Calculated properties

| Formula | Symmetry | Case | Functional | Remark | Density of states within about 0.4 eV of the Fermi level [states/eV per atom] |
|---|---|---|---|---|---|
| Mg$_{2}$Pd$_{3}$Si | R$\bar{3}$m | substitutional aluminum on the silicon site (Al$_{\mathrm{Si}}$), substitution level 1/4 | r2SCAN | - | 0.268 |
| Nb3Ir | Pm-3n | Sb substituting for Ir, 12.5% Sb | PBEsol | - | 0.800 |
| Hf$_{7}$TiC$_{2}$N$_{2}$ | Pmm2 | substitutional tungsten on the hafnium site (W$_{\mathrm{Hf}}$) (site 4 of 5), substitution level 1/21 | HSE12 | - | 0.312 |
| FeTeSe | P2/m | - | r2SCAN | - | 0.271 |
| 1T'-TaTe$_{2}$ | - | substitutional lanthanum on the tantalum site (La$_{\mathrm{Ta}}$) (site 2 of 2), 5.56% La doping | MS-B86bl | doubtful: the cells may differ in a second way, such as a distortion that only some of them made, so their differences needn't come from the stated change | 0.417 |
| La$_{2}$RhBi$_{4}$ | P$\bar{4}$m2 | neutral lanthanum self-interstitial (La$_{\mathrm{i}}$), calculated in a cell of 28 atoms | HSE06 | - | 0.441 |
| PdF$_{3}$ | P321 | - | PBEsol | - | 0.441 |
| Cu$_{7}$Zn$_{2}$ | P$\bar{6}$2m | - | LDA | - | 0.278 |
| LaPt4CuGa2 | R-3m | Zn substituting for Ga, 25% Zn | r²SCAN+D3(BJ) | - | 0.399 |
| LaAuCu4 | F-43m | Cd substituting for Au, 1 in 4 | v2-sregTM | - | 0.444 |
| TaSe$_{2}$ | Cmcm | - | rev-vdW-DF2 | - | 0.665 |
| Sc$_{6}$RuTe$_{2}$ | P31m | substitutional molybdenum on the scandium site (Mo$_{\mathrm{Sc}}$) (11-fold site), substitution level 1/18 | PBEsol | - | 0.852 |